Formula & System & Method & Remark & Result \\
\hline
gaseous CoF2(OH) & name: difluoro(hydroxo)cobalt & ωB97M-V//ωB97X-D3(BJ) & - & weight of Co-centered 3d orbitals in the vertical-ionization hole orbital 86 %; weight of Co-centered 4s orbitals in the vertical-ionization hole orbital 8 %; weight of F-centered 2p orbitals in the vertical-ionization hole orbital 5 %; r_rms (ionized orbital, vertical ionization) 0.8 Å \\
gaseous Co(C2H4)2 & name: bis(ethylene)cobalt & ωB97M-V//ωB97X-D3(BJ) & spin-contaminated & weight of Co-centered 3d orbitals in the vertical-ionization hole orbital 80 %; weight of Co-centered 4s orbitals in the vertical-ionization hole orbital 15 %; weight of C-centered 2p orbitals in the vertical-ionization hole orbital 4 %; r_rms (ionized orbital, vertical ionization) 1.1 Å \\
gaseous CoCl(tmeda) & name: chloro(tetramethylethylenediamine)cobalt & ωB97M-V//ωB97X-D3(BJ) & an electronic state is unsure & weight of Co-centered 3d orbitals in the vertical-ionization hole orbital 93 %; r_rms (ionized orbital, vertical ionization) 0.9 Å \\
gaseous CoCl & name: cobalt monochloride & ωB97M-V//ωB97X-D3(BJ) & not a one-electron transition, so may not be a spectrum's first strong band & weight of Co-centered 3d orbitals in the vertical-ionization hole orbital 72 %; weight of Co-centered 4s orbitals in the vertical-ionization hole orbital 24 %; r_rms (ionized orbital, vertical ionization) 1.1 Å \\